crystal & system & theory & remark & result \\
\hline
an O vacancy near the interface of Al2O3 on As-terminated In0.5Ga0.5As(001) & 1.8 Å into the amorphous Al2O3 from interface 1, the upper As-terminated (001) face of In0.5Ga0.5As against Al2O3, total charge 0, reaction: the O vacancy + H2 → 2 H on its cations & RPBE & one path at one site in one model; not checked against measurements & activation barrier in the forward direction 0.16 eV; activation energy of the reverse reaction 1.74 eV; ΔE = E$_{final}$ − E$_{initial}$ -1.58 eV \\
a Ge dangling bond (backed by two Ge and one O) near the interface of HfO2 on Ge(001) & 0.4 Å into the Ge from interface 2, the lower (001) face of Ge against HfO2, total charge 0, reaction: Ge-H + H2O → Ge-OH + H2 & r2SCAN+rVV10 & one path at one site in one model; an end point may not be fully relaxed; may include a change elsewhere in the stack; more than one step, with one saddle converged; the path dips below its start; not checked against measurements & activation barrier in the forward direction 0.14 eV \\
an In dangling bond (backed by two As and one O) near the interface of Al2O3 on In-terminated InAs(001) & 0.7 Å into the InAs from interface 2, the lower cation-terminated (001) face of InAs against Al2O3, total charge 0, reaction: In• + NH3 → In-NH2 + H & r²SCAN & one path at one site in one model; the released atom ends up bonded, not free; more than one step, with one saddle converged; a carrier stays in the bands, so the reacting atoms have another charge; not checked against measurements & activation barrier in the forward direction 2.17 eV; activation energy of the reverse reaction 1.01 eV \\
oxygen vacancy (V_O) in the vicinity of the HfSiO$_4$/Si(001) interface & 0.9 Å into the amorphous HfSiO4 from interface 1, the upper (001) face of Si against HfSiO4, total charge 0, reaction: Si-Si + H2 → Si-H + H-Si & r²SCAN & one path at one site in one model; not checked against measurements & activation barrier in the forward direction 1.42 eV; activation energy of the reverse reaction 2.01 eV; ΔE = E$_{final}$ − E$_{initial}$ -0.58 eV \\
V_O near the SiO$_2$/Al$_{0.25}$Ga$_{0.75}$N interface on the polar faces of Al$_{0.25}$Ga$_{0.75}$N & 1.1 Å into the amorphous SiO2 from interface 2, the N face, (000-1), of Al0.25Ga0.75N against SiO2, total charge 0, reaction: Si-Si + H2 → Si-H + H-Si & r²SCAN & one path at one site in one model; not checked against measurements & activation barrier in the forward direction 2.42 eV; activation energy of the reverse reaction 1.77 eV; ΔE = E$_{final}$ − E$_{initial}$ 0.65 eV \\
Si dangling bond (backed by one Ge, one O and one Si) near the interface of HfO$_2$/SiO$_2$ on Si$_{0.5}$Ge$_{0.5}$(001) strained to Si & 0.7 Å into the Si0.5Ge0.5 from interface 1, the upper (001) face of Si0.5Ge0.5 against SiO2, total charge +1, reaction: Si-H + H in a bond of the channel → bare Si + H2 & HISS & one path at one site in one model; the same calculation in HSE06 missed its lab check & activation barrier in the forward direction 0.96 eV; activation energy of the reverse reaction 0.78 eV; ΔE = E$_{final}$ − E$_{initial}$ 0.18 eV \\
oxygen vacancy near the interface of a HfO$_2$/SiO$_2$ bilayer on (001)-oriented Si$_{0.75}$Ge$_{0.25}$ strained to the lattice parameter of Si & 1.2 Å into the amorphous SiO2 from interface 1, the upper (001) face of Si0.75Ge0.25 against SiO2, total charge 0, reaction: Si-Si + H2O → Si-OH + H-Si & HISS & one path at one site in one model; may include a change elsewhere in the stack; not checked against measurements & activation barrier in the forward direction 0.48 eV; activation energy of the reverse reaction 2.98 eV; ΔE = E$_{final}$ − E$_{initial}$ -2.51 eV \\
an O vacancy near the interface of amorphous La2O3 on amorphous HfO2 & 5.7 Å into the amorphous La2O3 from interface 1, total charge +1, reaction: H in the O vacancy → the vacancy + H on a nearby anion & HISS & one path at one site in one model; not checked against measurements & activation barrier in the forward direction 2.44 eV; activation energy of the reverse reaction 0.53 eV; ΔE = E$_{final}$ − E$_{initial}$ 1.92 eV \\
an In dangling bond (backed by two P and one O) near the interface of Al2O3 on In-terminated InP(001) & 0.4 Å into the InP from interface 2, the lower cation-terminated (001) face of InP against Al2O3, total charge 0, reaction: In• + HCl → In-Cl + H & RPBE & one path at one site in one model; the released atom ends up bonded, not free; may include a change elsewhere in the stack; not checked against measurements & activation barrier in the forward direction 0.27 eV; activation energy of the reverse reaction 1.47 eV; ΔE = E$_{final}$ − E$_{initial}$ -1.19 eV \\
a C dangling bond (backed by three Si, a C adatom over a second-layer C) near the interface of nitrided SiO2 on the polar faces of 4H-SiC & 0.5 Å into the amorphous SiO2 from interface 1, the Si face, (0001), of 4H-SiC against nitrided SiO2, total charge 0, reaction: C-H → bare C + H in a nearby bond & HSE06 & one path at one site in one model; more than one step, with one saddle converged; a lower spin state wasn't relaxed; this method missed its lab check & activation barrier in the forward direction 5.53 eV \\
SiO2 on Si0.5Ge0.5(001) strained to Si & Si dangling bond (backed by two Si and one Ge, a centre of the Pb family) near the interface, 0.9 Å into the Si0.5Ge0.5 from interface 1, total charge 0, reaction: Si• + HF → Si-F + H & HISS & one path at one site in one model; the released atom ends up bonded, not free; an end point may not be fully relaxed; more than one step, with one saddle converged; not checked against measurements & activation barrier in the forward direction 1.52 eV \\
threefold-coordinated Ga atom with one dangling bond and three N neighbours, near the interface between SiO$_2$ and the polar faces of GaN & 0.7 Å into the GaN from interface 1, the Ga face, (0001), of GaN against SiO2, total charge 0, reaction: Ga-H → bare Ga + H on a nearby anion & HISS & one path at one site in one model; more than one step, with one saddle converged; not checked against measurements & activation barrier in the forward direction 2.71 eV; activation energy of the reverse reaction 0.66 eV \\
an O vacancy near the interface of SiO2 on relaxed Si0.25Ge0.75(001) & 1.4 Å into the amorphous SiO2 from interface 1, total charge 0, reaction: Si-Si + H2 → Si-H + H-Si & HSE06 & one path at one site in one model; the reactants have a lower arrangement; not checked against measurements & activation barrier in the forward direction 2.61 eV \\
S vacancy near the interface of an amorphous SiO$_2$ layer on a MoS$_2$ monolayer & 1.5 Å into the monolayer MoS2 from interface 2, total charge +1, reaction: H in the S vacancy → the vacancy + H on a nearby anion & r2SCAN+rVV10 & one path at one site in one model; may include a change elsewhere in the stack; not checked against measurements & activation barrier in the forward direction 1.67 eV; activation energy of the reverse reaction 0.99 eV; ΔE = E$_{final}$ − E$_{initial}$ 0.68 eV \\
regular Si-N bond near the Si$_3$N$_4$/Si(001) interface & 0.5 Å into the Si from interface 1, total charge 0, reaction: among the atoms of Si-N + HF, a step that breaks F-H and forms Si-F and N-H & RPBE & one path at one site in one model; a more direct path may be much lower; not checked against measurements & activation barrier in the forward direction 0.56 eV; activation energy of the reverse reaction 0.58 eV \\
SiO2 on Si0.75Ge0.25(110) strained to Si & Si dangling bond (backed by three Si, a centre of the Pb family) near the interface, 0.7 Å into the Si0.75Ge0.25 from interface 2, total charge -1, reaction: Si-H + H in a bond of the channel → bare Si + H2 & HISS & one path at one site in one model; the bonds that change differ from those named; a higher saddle may be missing; a lower spin state wasn't relaxed; the same calculation in HSE06 missed its lab check & activation barrier in the forward direction 1.04 eV; activation energy of the reverse reaction 1.23 eV \\